Task: estimate the sX-LDA result for the (010) surface plane of Ge1 I3 Tl1 (Pnma) (thickness t = 8.6 Å).
Answer: ionization potential (IP) 6.2 eV

Q: What does r²SCAN give for Br substituting for O in Ti3SiO (Cmcm) (1 in 6)?
A: The density of states within about 0.4 eV of the Fermi energy is 0.501 states/eV per atom.

Q: What does DFT-LDA give for the Cu_Zn defect in Ag1 Ga1 Zn2 (P4/mmm) (substituted fraction x = 1/16) (remark: doubtful: the k-mesh, or the interpolation on it, may be too coarse)?
A: The density of states within about 0.4 eV of the Fermi energy is 0.257 states/eV per atom.

Task: estimate the GGA-PBEsol result for the (110) surface plane of ytterbium hexaboride (Pm-3m) (thickness t = 14.5 Å).
Answer: surface energy 3.2 J/m2

Task: estimate the GGA-PBEsol result for the Fe_Y^{0} defect in Fe9 La1 Y2 (R-3m) (supercell of 36 atoms).
Answer: density of states within about 0.4 eV of the Fermi energy 1.068 states/eV per atom, spin polarisation in the vicinity of the Fermi level -20.93 %, total spin moment per cell 52.18 μ_B and max. atomic spin moment ms 2.924 μ_B

Task: estimate the PBEsol+D3(BJ) result for As4 Cd1 Sn2 Zn1 (I-4) (remark: doubtful: it includes the strain energy of another functional's geometry).
Answer: ΔHf -0.1 eV atom⁻¹

Q: What does r2SCAN+SOC give for Ir1 Ta1 (Pmma)?
A: The density of states within about 0.4 eV of the Fermi energy is 0.752 states/eV per atom.

Q: What does mBEEF give for the (110) surface plane of Pb4 S5 Sn1 (C2/m) (thickness t = 7.8 Å)?
A: The E_vac − E_CBM is 3.6 eV.

Task: estimate the optB86b-vdW result for Ir1 Sc1 Y1 Zn1 (F-43m).
Answer: density of states within about 0.2 eV of the Fermi energy 0.567 states/eV per atom and average electron speed at the Fermi level 5.304 10⁵ m/s

Q: What does HISS give for the Vac_Pd^{0} defect (site 3 of 4) in Bi1 Ca2 Pd9 (P4/mmm) (supercell of 24 atoms)?
A: The density of states within about 0.4 eV of the Fermi energy is 0.246 states/eV per atom.

Task: estimate the GGA-PBEsol result for a neutral vanadium antisite on the Te site in a sheet of Hf2 S4 Te2 V1 (supercell of 27 atoms).
Answer: density of states within about 0.4 eV of the Fermi energy 0.516 states/eV per atom, spin polarisation in the vicinity of the Fermi level 42.18 %, total spin moment per cell 9.03 μ_B and max. atomic spin moment ms 2.635 μ_B

Q: What does AM05 give for the Mg_Na defect (next to 8 Na) in Li3 Na5 (Im-3m) (substituted fraction x = 1/20)?
A: The density of states within about 0.4 eV of the Fermi energy is 0.510 states/eV per atom.

Task: estimate the HSE result for the Ru_Nb^{0} defect in Ge1 Nb1 Ru1 (P-6m2) (vs. pure elements, 36 atoms/cell) (remark: doubtful: it includes the strain energy of another functional's geometry).
Answer: formation energy E_f 1.1 eV

In experiments on MnCo2Si (Fm-3m), the ordered moment is 3.6 μB (L21, for Mn).
Q: What does GGA-PBEsol give for Heusler MnCo2Si (Fm-3m)?
A: The density of states within about 0.4 eV of the Fermi energy is 0.383 states/eV per atom and the max. atomic spin moment ms is 2.934 μ_B.

Task: estimate the r²SCAN result for As2 Ba1 Cu1 Li1 (P4/nmm).
Answer: density of states within about 0.4 eV of the Fermi energy 0.381 states/eV per atom

Task: estimate the vdW-DF3-opt2 result for the Vac_Hf^{0} defect in Hf1 P2 Ti3 (I4mm) (vs. pure elements, 30 atoms/cell) (remark: doubtful: it includes the strain energy of another functional's geometry).
Answer: formation energy E_f 3.6 eV